Calculated properties

crystal  symmetry  case  functional  result
beta-zinc diphosphide  P2₁/c  Au substituting for P (site 4 of 4), 1 of 16 replaced  SevenNet-l3i5 (machine-learned potential)  ΔE_sub 0.93 eV
cubic AlCuNiZn (1 1 0)  F4̄3m  6.1 Å slab  GGA-PBEsol  vacuum work function 4.81 eV
In5GaSb6  C2  (100) surface, 6.8 Å film  GGA-PBEsol  E_surf 0.48 J/m^2
tetragonal Ga₂SbY  P4/mmm  -  r2SCAN meta-GGA  a 4.510 Å; c 4.317 Å